{"formula": "CaLaZnIn", "sg": "F-43m, no. 216", "case": "Ga incorporated on the In sublattice, 1/8 substitution", "xc": "PBEsol", "energy of substitution [eV]": -0.08}